DFT results

We ran PBE0-D3(BJ)//ωB97X-D3(BJ) on the CO⁺ + FeI(CO)3 + 2e⁻ fragmentation channel of gas-phase FeI(CO)4 under electron impact (remark: not checked against measurements; a ground state's spin is unsure) and found that its 0 K thermochemical threshold energy is 15.13 eV.
When wurtzite Al0.75Sc0.25N with 4.17% Mg and 4.17% Hf on the cation sublattice (stress-free, one quasi-random Al32Sc12Hf2Mg2N48 cell, single domain) is calculated with DFT-LDA (remark: the same calculation in r2SCAN+rVV10 missed its lab check), the piezoelectric modulus d33 is 26.0 pm/V, the piezoelectric modulus d31 is -9.5 pm/V, the piezoelectric modulus d15 is -3.0 pm/V and the d33,f (clamped film, along c) is 13.18 pm/V.
We ran optB88-vdW//rev-vdW-DF2 on the (100) surface plane of ruthenium monoaluminide in #221 (outer planes as cut: Al/Ru/Al/Ru at depths of 0.0/1.5/3.0/4.5 Å) (remark: not checked against measurements) and found that its work function φ is 3.4 eV.
When C on O's site next to Lu on Hf's site in monoclinic HfO2 in P21/c (charge +2, at a 3-fold site of O, C1 symmetry, local vibrational mode: the 2nd highest of 2, mainly a stretch of O-C) is calculated with r²SCAN (remark: its lab check passed, but had no case like this), the harmonic vibrational wavenumber is 885 cm^-1, the vibrational frequency in the harmonic approximation with the defect's C labelled as ¹³C rather than ¹²C is 864 cm^-1 and the ¹⁸O-labelled mode wavenumber in the harmonic approximation (label replacing one ¹⁶O at 1.43 Å from the C of the defect) is 871 cm^-1.
We ran r²SCAN on SiC (polytype 3C, space group F-43m, dopant In, C-site dopant occupancy 3.12%, concentration 1.5×10²¹ cm⁻³) (periodic array of neutral dopants, at the undoped r2SCAN lattice, no spin-orbit coupling) (remark: not checked against measurements) and found that its calculated mean energy of the lowest majority-spin impurity band in the gap (above the valence band edge) is 1.28 eV, its calculated bottom of the lowest majority-spin impurity band in the gap (above the valence band edge) is 1.13 eV, its calculated top of the lowest majority-spin impurity band in the gap (above the valence band edge) is 1.73 eV, its occupation of the lowest in-gap majority-spin impurity band is 100 %, its share on In of the lowest majority-spin impurity band in the gap is 31 % and its share on In's neighbors of the lowest majority-spin impurity band in the gap is 26 %.
When an O atom (bonded to 2 In and 1 Ga; to 3 In and 1 Ga without the defect; 3.38 Å from the defect) at interstitial H (charge -1; as a hydroxyl; nearest metals Zn at 2.5 Å, Zn at 2.6 Å, Ga at 2.7 Å, In at 2.8 Å and Ga at 3.0 Å) in amorphous In-Ga-Zn oxide (In:Ga:Zn = 2:1:1) is calculated with LAK on r2SCAN geometries (remark: such values missed their lab check; a learned potential made the glass; the structure isn't a minimum in HSE06; metals trap two of the electrons, and in HSE06 such forms are almost never as stable as charge +1; includes a lasting rearrangement of the glass), the ¹⁷O quadrupolar coupling constant C_Q is 3.75 MHz.
When gaseous CH2 (name: methylene) is calculated with CCSD(T)//ωB97X-D3(BJ), the adiabatic ionization energy is 10.34 eV and the EA_adiab is 0.63 eV.
When a freestanding 1.19-nm-thick (111)-oriented thin film of metallic silver in #225 (5 atomic layers) is calculated with RPBE on rescaled r2SCAN geometries (remark: not checked against measurements), the formation energy per atom relative to the parent bulk crystal at 0 K is 0.106 eV per atom and the surface excess energy based on nominal area at 0 K is 0.55 J/m².
When the (31-41) twin boundary in WC-type WC is calculated with LAK + Landauer transport (remark: the same calculation in r2SCAN missed its lab check on pure metals' clean boundaries), the Sharvin-corrected specific resistance is 8.94 fΩ m², the 1 − T̄ (T̄ = mean electron transmission probability) is 64.7 % and the area-normalized Landauer conductance is 0.07235 ×10¹⁵ S/m².
We ran vdW-DF2 on CoCp(CO)2 adsorbed on bare W(110) (coverage 0.88 per nm², intact) (remark: at best metastable, as a reacted form is lower in r2SCAN+rVV10) and found that its shortest C_ads–W_surf bond distance is 2.15 angstrom.
We ran harmonic transition-state theory on RPBE//rev-vdW-DF2 on the reaction MoO2I2* → MoO2I* + I* on Mo(110) precovered with 10.7 O per nm² (1.12 nm² cell) (remark: the layer rearranges into a higher form than its reference, and a lower one may exist; the layer has a lower arrangement that the search missed; the barrier may be far too high, as the path may not begin at the reactant's lowest pose; no saddle was found on the path) and found that its log10 of the backward rate constant in site⁻¹ s⁻¹ at 300 °C and unit coverages is 5.1.
We ran r2SCAN+rVV10 on a heterostructure of monolayer MoSe2 on polar monolayer CuBiP2Se6 (2×2 on 1×1 cells, the polar layer strained to fit, as the polar layer's dipole switches from away from MoSe2 to toward it) (remark: not checked against measurements) and found that its ΔE/A is -1.05 meV/Å², its electrostatic potential step change, top minus bottom vacuum is 0.580 V, its CBO change (MoSe2 minus polar layer) is -0.342 eV and its change in the average electrostatic potential at the MoSe2 atoms relative to that at the polar-layer atoms is 0.300 V.